Crystal; Space group; System; Method; Remark; Result
ZrNiAl-type ScRuSi; -; Sn_Si center (9-fold site), 1 in 9; r²SCAN+SOC; -; density of states N(E) averaged over approximately E_F ± 0.4 eV 0.285 states/eV per atom
ZrVSe₄; P2/m; As_Se center (next to 1 V and 2 Zr), 6.25% As; r²SCAN+D3(BJ); -; "density of states N(E) averaged over approximately E_F ± 0.4 eV 0.449 states/eV per atom; spin polarisation of the electronic states near the Fermi level 57.15 %; cell spin magnetic moment 4.019 μ_B; maximum atom-resolved spin moment 1.497 μ_B"
D019 Fe₃Sn; P6₃/mmc; W_Fe center, 1 in 18; WC; -; "density of states N(E) averaged over approximately E_F ± 0.4 eV 0.746 states/eV per atom; spin polarisation of the electronic states near the Fermi level -16.78 %; cell spin magnetic moment 38.77 μ_B; maximum atom-resolved spin moment 2.370 μ_B"
TaRu₅Al₄; P4/mmm; neutral Al_Ta center, 40-atom cell; SG4; -; density of states N(E) averaged over approximately E_F ± 0.4 eV 0.629 states/eV per atom
ordered MoAs₀.₅P₀.₅; P6̄m2; -; DFT-PBEsol; -; density of states N(E) averaged over approximately E_F ± 0.4 eV 0.436 states/eV per atom
Ca₂Pt₃CuGa₄; P4̄m2; La_Ca center, 1 in 8; DFT-PBEsol; -; density of states N(E) averaged over approximately E_F ± 0.4 eV 0.493 states/eV per atom
FePd7; Fm-3m; neutral Fe-on-Pd antisite (next to 12 Pd), 32-atom cell; HSE12s; -; "density of states N(E) averaged over approximately E_F ± 0.4 eV 0.392 states/eV per atom; spin polarisation of the electronic states near the Fermi level -47.99 %; cell spin magnetic moment 27.47 μ_B; maximum atom-resolved spin moment 4.001 μ_B"
PtTa₂S₆; C2/m; P_S center (site 1 of 3), 1 in 18; HSE06+D3(BJ); -; density of states N(E) averaged over approximately E_F ± 0.4 eV 0.090 states/eV per atom
TaMo3S6Se2; P-6m2; -; optB86b-vdW; -; density of states N(E) averaged over approximately E_F ± 0.4 eV 0.211 states/eV per atom
Mg3Y2Cu; R-3m; Ca substituting for Y, 1 in 8; DFT-HSE06; -; density of states N(E) averaged over approximately E_F ± 0.4 eV 0.653 states/eV per atom
Ni₄AuGa₃; P4/mmm; neutral V_Ga center (site 3 of 3), 32-atom cell; DFT-HSE06; -; density of states N(E) averaged over approximately E_F ± 0.4 eV 0.358 states/eV per atom
Fe₅Al; C2/m; Pt_Fe center (next to 8 Fe), 1 in 20; r²SCAN+rVV10; -; "density of states N(E) averaged over approximately E_F ± 0.4 eV 0.565 states/eV per atom; spin polarisation of the electronic states near the Fermi level -39.96 %; cell spin magnetic moment 49.99 μ_B; maximum atom-resolved spin moment 2.863 μ_B"
Hf₂AgCu; P4mm; neutral V_Hf center (next to 4 Ag, 2 Cu and 8 Hf), 32-atom cell; r²SCAN+SOC; -; density of states N(E) averaged over approximately E_F ± 0.4 eV 0.575 states/eV per atom
Hf3TiSe5Te3; P3m1; Cl substituting for Se (site 5 of 5), 20% Cl; v2-sregTM; -; density of states N(E) averaged over approximately E_F ± 0.4 eV 0.417 states/eV per atom
ZrNiAuAl; P6̄m2; -; WC; -; density of states N(E) averaged over approximately E_F ± 0.4 eV 0.477 states/eV per atom
Mg₂PdZn₅; I4/mmm; neutral V_Mg center, 32-atom cell; DFT-r2SCAN; -; density of states N(E) averaged over approximately E_F ± 0.4 eV 0.289 states/eV per atom
TcF₂Cl₂; Cmmm; neutral V_Cl center, 30-atom cell; rev-vdW-DF2; -; density of states N(E) averaged over approximately E_F ± 0.4 eV 0.900 states/eV per atom
Zr₅CSb₃; P6₃/mcm; neutral Oᵢ center, 36-atom cell; DFT (LDA); -; density of states N(E) averaged over approximately E_F ± 0.4 eV 0.515 states/eV per atom
Zr9Mo4O3; P63/mmc; -; DFT (LDA); -; density of states N(E) averaged over approximately E_F ± 0.4 eV 0.709 states/eV per atom
GdCu₂O₄; I4₁/a; N_O center, 1 in 16; DFT-HSE06; -; "density of states N(E) averaged over approximately E_F ± 0.4 eV 0.021 states/eV per atom; spin polarisation of the electronic states near the Fermi level 96.25 %; cell spin magnetic moment 31 μ_B; maximum atom-resolved spin moment 6.961 μ_B"
Ni3In7; Im-3m; Mg substituting for In (4-fold site), 1 in 28; vdW-DF2; -; density of states N(E) averaged over approximately E_F ± 0.4 eV 0.327 states/eV per atom
AuSnSb; F4̄3m; neutral Sn_Au center, 24-atom cell; r²SCAN+D3(BJ); -; density of states N(E) averaged over approximately E_F ± 0.4 eV 0.338 states/eV per atom
V₆CrGe; Pm3̄; neutral Hᵢ center, 32-atom cell; DFT-r2SCAN; -; density of states N(E) averaged over approximately E_F ± 0.4 eV 0.836 states/eV per atom
Ca₂ZrPd₉; P4/mmm; neutral Zrᵢ center, 24-atom cell; DFT-PBEsol; doubtful: the cell, or its vacuum, may be too small for this result; density of states N(E) averaged over approximately E_F ± 0.4 eV 0.441 states/eV per atom